{"compound": "single Bi adatom on a free-standing pristine 1T-PtSe2 monolayer", "method": "HSE06+rVV10 on r²SCAN+rVV10 geometries", "remark": "the same calculation in r2SCAN+rVV10 missed its lab check; may not be converged", "maximum binding energy over all sites, relative to the free atom (positive = bound) [eV]": 1.02, "transition-state energy for penetration relative to the free atom [eV]": 1.83}
{"compound": "a free-standing (001) film of 6 cation layers cut from polar orthorhombic (Pca21) HfO2", "system": "polar axis c, with 1 × (3 O replaced by 2 N) on each face per 26 Å² cell, faces named by its polarization as cut", "method": "r²SCAN+rVV10", "remark": "not checked against measurements; the film left that phase as it relaxed, and what it became depends on the search; rough, as the bare film leaves this phase", "formation energy from the clean slab per 2 N substituted for 3 O (NH3 consumed, H2O released, negative if exothermic) [eV]": 5.828}
{"compound": "clean tungsten (110) surface", "system": "reaction [C4H11OSi]* + Hf(NMe2)4 → NMe2* + [C4H11OSi]Hf(NMe2)3* (Hf(NMe2)4 = tetrakis(dimethylamido)hafnium) at a full inhibitor layer of methoxytrimethylsilane (bound by SiMe3(OMe) → SiC4H11O* + ½ H2; 2.7 per nm²), 1.48 nm² supercell, gas pressure 10 Pa", "method": "transition-state theory on optB88-vdW//r²SCAN+rVV10", "remark": "not checked against measurements; an unconfirmed saddle; the product can fall back, so it assumes a further step that takes 1 s; with estimated vibrations", "log₁₀ of the net reaction rate per surface site (s⁻¹) at 150 °C, side reactions ignored": -27.5, "log₁₀ of the net reaction rate per surface site (s⁻¹) at 250 °C, side reactions ignored": -26.0, "log₁₀ of the net reaction rate per surface site (s⁻¹) at 350 °C, side reactions ignored": -25.0}
{"compound": "NbAs", "space_group": "#109", "system": "self-supporting film (orientation (112), thickness 0.68 nm), thickness: 6 atomic layers, surfaces: nonequivalent, top termination: Nb, temperature: 300 K, current direction: [11-1]", "method": "r²SCAN", "remark": "not checked against measurements; magnetic here, unlike the bulk, perhaps spuriously; functionals differ widely on its moments", "ballistic Landauer conductance per unit width at μ − E_F = -0.2 eV [G₀/nm]": 2.01, "ballistic Landauer conductance per unit width at μ − E_F = -0.1 eV [G₀/nm]": 1.39, "ballistic Landauer conductance per unit width at μ − E_F = +0.1 eV [G₀/nm]": 1.28, "ballistic Landauer conductance per unit width at μ − E_F = +0.2 eV [G₀/nm]": 2.06}
{"compound": "Cu", "space_group": "#225", "system": "Mo solute atom at the (111) surface, non-reconstructed (557) slab, (100)-type close-packed steps, terraces 12.4 Å across, Mo_ad in a terrace fcc site, line density 1/(7.6 Å) parallel to the step", "method": "PBEsol", "local magnetic moment on Mo [Bohr magnetons]": 3.4}
{"compound": "amorphous phase of In-Ga-Zn-O with 2:1:1 cation stoichiometry", "system": "In atom (bonded to 5 O; 3.30 Å from the defect) at interstitial H (charge +1; as a hydroxyl; nearest metals Ga at 2.5 Å, In at 2.7 Å, In at 3.0 Å, In at 3.3 Å and Zn at 3.5 Å)", "method": "r²SCAN", "remark": "such values missed their lab check, which had only other elements; a learned potential made the glass", "C_Q(¹¹⁵In) [MHz]": 226, "EFG asymmetry parameter η": 0.85}
{"compound": "gaseous Se(SiH3)2", "system": "name: bis(silyl)selenium", "method": "CCSD(T)//ωB97X-D3(BJ)", "remark": "not checked against measurements", "vertical ionization energy [eV]": 9.23, "adiabatic ionization potential [eV]": 8.85}
{"compound": "H_i near the a-HfO2/a-In3GaZn2O8 interface", "system": "within amorphous In3GaZn2O8, 3.6 Å off interface 2, attached to 1 O in charge state q = +1, to 1 Ga and 1 In in charge state q = -1", "method": "HISS", "remark": "one site in one model; shallow levels aren't counted", "charge state stable throughout the band gap of amorphous In3GaZn2O8 [e]": 1}
{"compound": "dissociative electron attachment to gas-phase RuOF3 yielding RuOF2⁻ + F", "method": "ωB97M-V//ωB97X-D3(BJ)", "remark": "not checked against measurements", "thermochemical reaction threshold ΔE(0 K) [eV]": 0.29}
{"compound": "reaction Mo((CH3)3CN)2Cl2* + Si(CH3)3* → Mo((CH3)3CN)2Cl* + SiCl(CH3)3* on Mo(110)", "method": "optB88-vdW//rev-vdW-DF2", "remark": "the same calculation in rev-vdW-DF2 missed its lab check", "activation energy relative to the separately adsorbed reactants [eV]": 1.81}
{"compound": "pair of neutral Zr and Ta atoms in vacuum", "system": "unrestricted formalism, lowest electronic state obtained", "method": "scalar-relativistic PBE0", "remark": "unlike r2SCAN's", "N↑ − N↓ at 1.8 Å separation": 3, "N↑ − N↓ at 2 Å separation": 3}
{"compound": "SrNb4O6", "space_group": "#123", "system": "DFT-r2SCAN optimised crystal structure", "method": "PBEsol", "a-axis ρ₀λ figure of merit in the constant-mean-free-path approximation [×10⁻¹⁶ Ω m²]": 16.7, "ρλ along the c axis at constant λ [×10⁻¹⁶ Ω m²]": 375, "ρλ (constant λ, from direction-averaged σ) [×10⁻¹⁶ Ω m²]": 24.6}
{"compound": "ligand dissociation (Ti(CH3C(CH2)CH3)F3* → TiF3* + CH3C(CH2)CH3*) on the Al termination of γ-TiAl(110)", "method": "r²SCAN+rVV10//rev-vdW-DF2", "remark": "the same calculation in rev-vdW-DF2 missed its lab check; the slab's lower magnetic state isn't used", "E_TS − E_IS, with the adsorbed reactant as initial state [eV]": 1.00}
{"compound": "bond scission of adsorbed HCN that gives CN* and H* on rhodium (111)", "method": "harmonic transition-state theory on rev-vdW-DF2", "remark": "this method missed its lab check on barriers", "log10(k_f/s⁻¹) at 200 °C": 6.1, "log10(k_f/s⁻¹) at 300 °C": 7.5, "log10(k_f/s⁻¹) at 400 °C": 8.5, "log10 of the reverse rate constant in s⁻¹ at 300 °C, per site at unit coverages": 6.1, "log10 of the reactive sticking coefficient at 300 °C": 0.0}
{"compound": "free-standing (110) slab of monoclinic (P21/c) Hf0.5Zr0.5O2 with 8 cation layers", "system": "ordered in alternate Hf and Zr planes, both in-plane lattice constants strained by +3%, zero adsorbate coverage", "method": "one-shot HSE06 on r²SCAN+rVV10 orbitals and geometries", "remark": "not checked against measurements; the k-mesh can miss a band edge", "IP (average of both sides) [eV]": 6.87, "EA (average of both surfaces) [eV]": 1.61, "calculated band gap (counting any surface states) [eV]": 5.3}
{"compound": "the reaction Ti(CH3)2Cp2* + H* → Ti(CH3)Cp2* + CH4* on Al-terminated Al3Ti(110)", "method": "rev-vdW-DF2", "stretched Ti-C bond length in the TS geometry (bond breaking) [Å]": 2.42, "length of the forming C-H bond in the transition state [Å]": 1.61, "magnitude of the imaginary vibrational wavenumber at the saddle point, slab kept rigid [cm-1]": 1316, "q_ads(TS), net Bader charge [e]": -0.86, "ZPE correction to the forward barrier [eV]": -0.08}
{"compound": "the intermediate in the aqueous cleavage of the Si-P bond of SiH2(OH)-PH2 (a cluster model of phosphorus-doped silicon) by water", "system": "3 further explicit waters, in pure water, associative path; at this point: adduct", "method": "B3LYP-D4/C-PCM", "Si-P bond distance (bond to the leaving group) [Å]": 2.309}
{"compound": "the gas-phase dissociative electron attachment e⁻ + SiMe(OEt) → SiMe + OEt⁻", "method": "ωB97M-V//ωB97X-D3(BJ)", "remark": "not checked against measurements", "thermochemical reaction threshold ΔE(0 K) [eV]": 3.17}
{"compound": "gaseous YBr2", "system": "name: yttrium dibromide", "method": "ωB97M-V without VV10//ωB97X-D3(BJ)", "electric dipole moment [D]": 2.80}
{"compound": "Li3Tl", "space_group": "Fm-3m", "system": "r2SCAN structure", "method": "r²SCAN + Boltzmann transport with a constant mean free path", "remark": "this method missed its lab check", "apparent carrier concentration from the magnitude of the mean Hall coefficient at 295 K [×10²² cm⁻³]": 10.1, "Hall mobility per nm of mean free path at 295 K [cm² V⁻¹ s⁻¹]": 0.600}
{"compound": "WC", "space_group": "#187", "system": "self-supporting film (orientation (0001), thickness 0.99 nm), 7-layer slab, W-terminated on both sides", "method": "PBEsol on rescaled r²SCAN geometries", "g(E_F), electronic density of states per atom at the Fermi level [states/(eV atom)]": 0.222}
{"compound": "gas-phase formation of AlH(CH3)Cl and SiCl3CH3 from AlH(CH3)2 and SiCl4 via ligand exchange", "method": "CCSD(T)//ωB97X-D3(BJ)", "remark": "not checked against measurements", "molar reaction enthalpy Δ_rH at T = 298 K [kJ mol⁻¹]": -101.2}
{"compound": "splitting of CHCHC* into co-products CHC* and CH* on the (0001) face of ruthenium", "method": "rev-vdW-DF2", "length of the breaking C-C bond at the TS [Å]": 1.89, "magnitude of the imaginary vibrational wavenumber at the saddle point, slab kept rigid [cm-1]": 357, "q_ads(TS), net Bader charge [e]": -1.02, "ZPE correction to the forward barrier [eV]": -0.10}
{"compound": "the reaction NH2* + O* → NH* + OH* on Si-terminated C49-TiSi2(021) (axes a < c < b)", "method": "RPBE//rev-vdW-DF2", "activation energy relative to the separately adsorbed reactants [eV]": 0.81}
{"compound": "gaseous Mg(OEt)", "system": "name: ethoxomagnesium", "method": "ωB97X-D3(BJ)", "Mg–O distance [Å]": 1.776}
{"compound": "As2Se3 in the amorphous state", "system": "reaction As-Se + H2O → As-OH + H-Se of one molecule with one As-Se bond, avg. over 3 typical bond sites", "method": "PBE0-D3(BJ) on r²SCAN+rVV10 geometries", "remark": "the same calculation in r2SCAN+rVV10 missed its lab check on reaction energies; a learned potential made the glass; at some sites the attacked bond doesn't fully break", "ΔE_r with respect to the isolated gas molecule and the empty glass host (exothermic if < 0) [eV]": 0.77}
{"compound": "bare Co(0001)", "system": "ordered monolayer of the phosphonic acid C4H11O3P (R-PO(OH)2 → RPO3H* + ½ H2, R = butyl), 4.76 molecules per nm², 1 per cell", "method": "BEEF-vdW on rev-vdW-DF2 geometries", "remark": "not checked against measurements; uncertain by about 0.2 μB", "ΔM_spin of the FM slab upon adsorption [μB per molecule]": 0.0}
{"compound": "the 180° domain wall on (11-20) in wurtzite Al0.958La0.042N", "system": "the armchair inversion boundary, one random arrangement of 240 sites", "method": "LDA on r²SCAN+rVV10 geometries", "remark": "not checked against measurements", "σ_DW [mJ/m²]": 277, "mean areal energy barrier for flat-wall motion over one step [mJ/m²]": 275}
{"compound": "cyclo[C(CHCH3)CHCHCHCH]* -> cyclo[C(CHCH3)CCHCHCH]* + H* on Si-terminated NiSi2(111)", "method": "RPBE//rev-vdW-DF2", "remark": "not checked against measurements", "energy of reaction with all species adsorbed separately [eV]": 0.62}
{"compound": "diamond cubic Si", "space_group": "Fd-3m", "system": "As on Si's site next to Zn on Si's site, charge +1, spin 1, about C3v symmetry, nucleus: Si with 4 Si at 2.35 to 2.36 Å, 5.95 Å from the atom with the most spin, mean of 3 alike", "method": "HSE06", "remark": "the ground state is unsure; probably depends on the cell's size", "site spin magnetisation (Voronoi-cell integration) [electrons]": 0.024, "s contribution to the site's PAW-sphere spin magnetisation [electrons]": 0.001, "p-projected spin magnetization within the atom's PAW sphere [electrons]": 0.011, "d-projected spin magnetization within the atom's PAW sphere [electrons]": 0.001}
{"compound": "Al3Nb", "space_group": "#139", "system": "N_i, D0_22 structure", "method": "r²SCAN + defect scattering theory", "remark": "not checked against measurements; only the initial slope, as a whole at.% may add far less", "direction-averaged residual resistivity per atomic percent in the dilute limit [μΩ cm per at.%]": 102, "Δρ_0,a/c in the dilute limit [μΩ cm per at.%]": 18.2, "c-axis residual resistivity per atomic percent in the dilute limit [μΩ cm per at.%]": 270}
{"compound": "interstitially incorporated Ga in amorphous Si4O5N2", "system": "charge state q = 0, arithmetic mean over cells", "method": "PBEsol on r²SCAN geometries", "remark": "not checked against measurements; a learned potential made the glass; charge or spin leaves the guest in some cells; a lower path may be missing", "effective migration barrier over 10 Å, measured from the lowest site [eV]": 2.71}